[r2SCAN+rVV10] unpassivated Si(100) reconstructed into asymmetric dimers with p(2×2) periodicity, band of the symmetric C-H stretch of CH3 bonded to Si (3 modes per cell) at the reacting site after the step SiMe3(NMe2) → SiMe3* + NMe2*, 1.2 nm² cell (remark: the product may have lower forms): harmonic wavenumber of the lowest mode in the band = 2987 cm^-1, harmonic vibrational frequency of the band's highest mode = 3010 cm^-1
[r2SCAN+rVV10] hydroxyl-terminated α-Al2O3(0001) (15.3 μ-OH/nm²), band of the bend of OH bonded to two Al (the 3rd highest in wavenumber of 4 such; 2 modes per cell) at the reacting site before the step O-H* + O-MoF5* → (O)2MoF4* + HF (earlier: MoF6 binds at O-H and loses F as HF), 1.4 nm² cell (remark: such values missed their lab check in r2SCAN+rVV10; less sure, as it couples to atoms that were held): harmonic wavenumber of the lowest mode in the band = 772 cm^-1, harmonic vibrational frequency of the band's highest mode = 800 cm^-1, harmonic vibrational frequency for an electric field normal to the surface = 776 cm^-1, harmonic wavenumber ν̃ probed by an in-plane electric field = 794 cm^-1
[r2SCAN+rVV10] amorphous SiO2 with 4.1 OH per nm², band of the umbrella of CH3 bonded to Si (3 modes per cell) at the reacting site after the step O-H* + SiMe3Cl → O-SiMe3* + HCl, 1.5 nm² cell (remark: such values missed their lab check in r2SCAN+rVV10; one small patch, and a learned potential made the glass; the product may have lower forms): harmonic wavenumber of the lowest mode in the band = 1258 cm^-1, harmonic vibrational frequency of the band's highest mode = 1280 cm^-1, harmonic vibrational frequency for an electric field normal to the surface = 1272 cm^-1, harmonic wavenumber ν̃ probed by an in-plane electric field = 1266 cm^-1
[r2SCAN+rVV10] hydroxylated monoclinic HfO2(-111), with 2.3 terminal OH and 2.3 bridging OH per nm², band of the bend of OH bonded to two Hf (the lower in wavenumber of 2 such; 2 modes per cell) at the reacting site before the step O-H* + SiMe3(NMe2) → O-SiMe3* + HNMe2, 1.3 nm² cell (remark: such values missed their lab check in r2SCAN+rVV10): harmonic wavenumber of the lowest mode in the band = 923 cm^-1, harmonic vibrational frequency of the band's highest mode = 943 cm^-1